Compound	Space group	System	Theory	Remark	Result
orthorhombic intermetallic Ca2CuAl7	Cmm2, no. 35	-	PBEsol	-	DOS within ~0.4 eV of E_F 0.272 states/eV per atom
(11-20) rhombohedral lead tin cadmium sulfide Pb2SnCd2S5 surface	R3m, no. 160	4.0 Å film	LDA	doubtful: it includes the strain energy of another functional's geometry	surface energy γ 0.34 J/m²
orthorhombic intermetallic TiMo	Cmmm, no. 65	-	r²SCAN	-	a 3.179 Å; unit-cell parameter b 4.663 Å; lattice parameter c 4.266 Å
monoclinic titanium niobium silicide TiNbSi4	P2_1/m, no. 11	-	PBEsol	-	volume 14.3 Å³/atom
NbMoS4	P-6m2	neutral Mo vacancy, 24-atom cell	PBE+D3(BJ)	-	DOS within ~0.4 eV of E_F 0.713 states/eV per atom
orthorhombic AlB2N3	Amm2, no. 38	-	r²SCAN+rVV10	-	volume 9.9 Å³/atom
(110) γ-AgMgSb surface	-	4.6 Å film	PBE+D3(BJ)	-	work function φ 3.93 eV
rhombohedral ordered Sn0.5Ge0.25Si0.25	R3m, no. 160	substitutional Ga on the Sn site (next to 1 Ge and 3 Si), 1 in 14	PBE+D3(BJ)	doubtful: it includes the strain energy of another functional's geometry	ΔE_sub -0.02 eV